Simulation summary

## hafnium monosilicide (HfSi) [No. 62], 0.2 at.% Hf-rich
r2SCAN + dilute-defect thermodynamics results
remark: this method missed its lab check on diffusion in compounds; a lower path may exist
effective activation energy for Hf vacancy-mediated diffusion along the a axis at 300 °C (formation + migration): 8.40 eV
apparent a-axis diffusion activation energy at 300 °C, Si antisite–vacancy complex mechanism, formation plus migration: 15.51 eV
effective activation energy for divacancy-mediated diffusion along the a axis at 300 °C (formation + migration): 6.08 eV
apparent activation energy of a-axis diffusion by the Hf interstitial mechanism at 300 °C, including defect formation and migration: 7.83 eV

## dihafnium silicide (Hf2Si) [No. 140], 0.2 at.% Hf-rich
RPBE + dilute-defect thermodynamics results
remark: the same calculation in r2SCAN missed its lab check on diffusion in compounds
Q_eff for basal-plane diffusion via Hf vacancies at 300 °C, E_f + Em: 6.41 eV